| Formula | Symmetry | System | Functional | Remark | Calculated E_gap [eV] | observed |
|---|---|---|---|---|---|---|
| Sb2SSeTe | - | sheet, +3% biaxial strain in its plane | PBE | - | 0.62 | - |
| NbNi | P4/nmm | at 7.5 GPa | PBEsol | - | 0.00 | - |
| SnHfS2Se2 | - | atomically thin sheet, uniaxial Δa/a0 = +1.5%, with a the shortest lattice vector | HSEsol | - | 0.33 | - |
| β-Si3N4 | - | initial space group P63/m | HSE06@PBE | - | 5.75 | Si3N4 (amorphous): band gap 5.0 eV (stoichiometric) |
| GeSi3C6 | R3m | at 1.5 GPa | rev-vdW-DF2 | - | 0.00 | - |
| ordered InP0.5As0.5 | Pmn2_1, #31 | - | RPBE | doubtful: so small a gap may close between the k-points | 0.03 | - |
| Ti8Mo4CN3 | P-3m1 | at 8 GPa | PBEsol | - | 0.00 | - |
| ordered PtSe0.5Te0.5 | - | atomically thin sheet | r2SCAN | - | 0.00 | - |